Co5Ni4 [I4/mmm], +2.25% shear strain between [001] and [110] by DFT (PBEsol) → mean distance to the closest neighbouring atom 2.415 Å, smallest first-neighbour distance of nickel 2.415 Å, longest Ni–X distance (X = first-shell neighbor) 2.490 Å
Sr3MoO6 [C2/m], -2.25% uniaxial strain along [010], other dimensions held by hybrid DFT (HSE06) → mean distance to the closest neighbouring atom 2.074 Å, smallest first-neighbour distance of molybdenum 1.903 Å, longest Mo–X distance (X = first-shell neighbor) 1.918 Å
BaNi4InO7 [F-43m], spins up-up-down-down by DFT (PBEsol) → mean distance to the closest neighbouring atom 1.993 Å
Hf2Ge [I4/mcm], +1.5% uniaxial strain along [001], other dimensions held by DFT (r2SCAN) → mean distance to the closest neighbouring atom 2.783 Å, smallest first-neighbour distance of germanium 2.687 Å, longest Ge–X distance (X = first-shell neighbor) 2.831 Å
Zr2Ta2C3 [C2/m], +3% shear strain between [001] and [010] by DFT (r2SCAN) → mean distance to the closest neighbouring atom 2.196 Å, smallest first-neighbour distance of tantalum 2.154 Å, longest Ta–X distance (X = first-shell neighbor) 2.204 Å
Mn2Co4AlGe [P4/mmm], +3% uniaxial strain along [001], other dimensions held by DFT (r2SCAN) → mean distance to the closest neighbouring atom 2.477 Å, smallest first-neighbour distance of germanium 2.472 Å, longest Ge–X distance (X = first-shell neighbor) 2.472 Å
LuScSi [I4/mmm], -3% biaxial strain in the (001) plane, other dimensions held by DFT (r2SCAN) → mean distance to the closest neighbouring atom 2.844 Å, smallest first-neighbour distance of scandium 2.833 Å, longest Sc–X distance (X = first-shell neighbor) 2.853 Å
CrTi2NbN4 [R3m], on the lattice of CrV2NbN4 by DFT (r2SCAN) → mean distance to the closest neighbouring atom 2.094 Å, average Ti-site bond length (6 nearest neighbors) 2.106 Å
RuO2 [P42/mnm], +6.75% shear strain between [100] and [001] by DFT (r2SCAN) → mean distance to the closest neighbouring atom 1.938 Å, smallest first-neighbour distance of oxygen 1.938 Å, longest O–X distance (X = first-shell neighbor) 2.006 Å
titanite-type CaGe2O5 [C2/c], +3.6% shear strain between [100] and [010] by hybrid DFT (HSE06) → mean distance to the closest neighbouring atom 1.835 Å, smallest first-neighbour distance of calcium 2.287 Å, longest Ca–X distance (X = first-shell neighbor) 2.530 Å
MoCrPt6 [P4/mmm], +3% biaxial strain in the (100) plane, other dimensions held by DFT (PBEsol) → mean distance to the closest neighbouring atom 2.775 Å, smallest first-neighbour distance of platinum 2.767 Å, longest Pt–X distance (X = first-shell neighbor) 2.868 Å
In4HgSe3 [P2/c], on the lattice of In4HgTe3 by DFT (r2SCAN) → mean distance to the closest neighbouring atom 2.960 Å, average Se-site bond length (6 nearest neighbors) 3.080 Å